* HfNb3O8 (space group Pmm2): WC (remark: doubtful: it includes the strain energy of another functional's geometry) formation enthalpy -2.69 eV/atom
* cubic perovskite TlMnF$_{3}$: PBE (remark: not the ground state) formation enthalpy -2.15 eV/atom